Simulation summary

## Ru2P (space group Fm-3m), (111) surface, 6.3 Å film
DFT-r2SCAN results
density of states within about 0.2 eV of the Fermi level: 1.340 states/eV per atom